Co₄Cu₁₁Ni₂ [R3̄m] by r2SCAN => bulk modulus 180 GPa
CaInSb₂Tl [R3̄m] by r2SCAN+rVV10 => net magnetic moment 0.00 μB per atom
CFeY₃ [Cmcm] by PBEsol => bulk modulus 66 GPa
SrTh2H6 [P-3m1] by r2SCAN => volume 14.4 Å³ per atom
Ca₂MoO₅ [P2₁/c], spin polarization neglected by r2SCAN => density 4.18 g/cm³, cohesive energy 5.81 eV/atom
N₁₀Si₂Ta₇ [P6₃/mmc] by r2SCAN => volume 10.8 Å³ per atom
Cu₂RhSc [P6₃mc] by r2SCAN => net magnetic moment 0.00 μB per atom
AuHf₂V [Imm2] by r2SCAN => volume 19.0 Å³ per atom